First-principles data

InGaZnO4 (P2/m), Hf on In's site next to interstitial O, Ga and Zn ordered in rows, charge +2, spin 1/2, on the In site with 6 O at a mean 2.19 Å, about Cs symmetry, nucleus: O with 1 Zn at 2.00 Å and 3 In at 2.14 to 2.18 Å, 3.95 Å from the atom with the most spin, mean of 2 alike
functional: DD-PBE0 on HSE06 geometries
isotropic hyperfine parameter a for ¹⁷O: -3.11 MHz
¹⁷O anisotropic HFCC A_aniso (A∥ = A_iso + 2A_aniso): -3.21 MHz
¹⁷O quadrupolar coupling constant CQ: 0.94 MHz
integrated spin magnetization in the atom's Voronoi volume: 0.017 electrons

EtSH adsorbed on Si(100)-(2×1), with one OH and one H on each dimer, and every OH on the same side of the row, 0.85 intact molecules per nm²
functional: RPA@PBEsol//r²SCAN+rVV10
remark: not checked against measurements
electronic adsorption energy ΔE_ads, exothermic negative: -0.40 eV